Simulation summary

Compound, Space group, System, Theory, Result
tetragonal germanium oxide, -, +0.5% biaxial strain in the (001) plane, PET-OMat-S (machine-learned potential), "energy relative to the unstrained cell 0.456 meV/atom; mean in-plane stress, positive in tension 1.475 GPa"
Hf3Co2Si3, Cmcm, +2% biaxial strain in the (001) plane, PET-MAD-S 1.6 (machine-learned potential), "energy relative to the unstrained cell 11.68 meV/atom; mean in-plane stress, positive in tension 6.097 GPa"
Sn3SiO8, R-3, +2% uniaxial strain along [11-20], MACE-MPA-0 (machine-learned potential), "energy relative to the unstrained cell 3.835 meV/atom; uniaxial stress, positive in tension 5.843 GPa"
alpha-sodium cobalt oxide, -, +2% uniaxial strain along [1-100], WC, "energy relative to the unstrained cell 3.092 meV/atom; uniaxial stress, positive in tension 5.364 GPa"
ZnMgO2, R-3m, +1.5% uniaxial strain along [0001], MACE-MPA-0 (machine-learned potential), "energy relative to the unstrained cell 1.781 meV/atom; uniaxial stress, positive in tension 3.858 GPa"
ZnBeS2, P3m1, -3% biaxial strain in the (0001) plane, MACE-MPA-0 (machine-learned potential), "energy relative to the unstrained cell 16.97 meV/atom; mean in-plane stress, positive in tension -5.518 GPa"
Nb5C2N3, R-3m, +2.4% biaxial strain in the (0001) plane, SevenNet-l3i5 (machine-learned potential), "energy relative to the unstrained cell 13.92 meV/atom; mean in-plane stress, positive in tension 8.174 GPa"
Ti8CN3, C222, "+3.6% biaxial strain in the (001) plane, other dimensions held", GFN1-xTB (tight binding), "energy relative to the unstrained cell 41.31 meV/atom; mean in-plane stress, positive in tension 13.29 GPa"
AsP, -, "nanosheet, +1.5% biaxial strain in its plane", DFT-PBEsol, "energy relative to the unstrained cell 4.082 meV/atom; mean in-plane stress, positive in tension 1.111 N/m"
4H-germanium, -, "+2% biaxial strain in the (0001) plane, other dimensions held", DFT-PBE, "energy relative to the unstrained cell 8.146 meV/atom; mean in-plane stress, positive in tension 2.708 GPa"
NiPd3Co2Fe2, P2/m, -1.6% biaxial strain in the (001) plane, PET-OMat-S (machine-learned potential), "energy relative to the unstrained cell 5.949 meV/atom; mean in-plane stress, positive in tension -2.377 GPa"
zinc germanium dinitride, P3m1, "+2.25% biaxial strain in the (0001) plane, other dimensions held", LAK, "energy relative to the unstrained cell 14.28 meV/atom; mean in-plane stress, positive in tension 8.175 GPa"
In6PNAs4, Pmm2, +2.4% biaxial strain in the (001) plane, DFT-PBEsol, "energy relative to the unstrained cell 6.687 meV/atom; mean in-plane stress, positive in tension 1.767 GPa"
niobium oxide trichloride, P-42_1m, +1.2% uniaxial strain along [100], rev-vdW-DF2, "energy relative to the unstrained cell 0.019 meV/atom; uniaxial stress, positive in tension 0.177 GPa"
MnCuRbS2, I-4m2, +1% biaxial strain in the (100) plane, SevenNet-l3i5 (machine-learned potential), "energy relative to the unstrained cell 0.784 meV/atom; mean in-plane stress, positive in tension 0.562 GPa"
β-quartz silicon(IV) oxide, -, "+3% biaxial strain in the (0001) plane, other dimensions held", DFT-PBEsol, "energy relative to the unstrained cell 21.23 meV/atom; mean in-plane stress, positive in tension 8.003 GPa"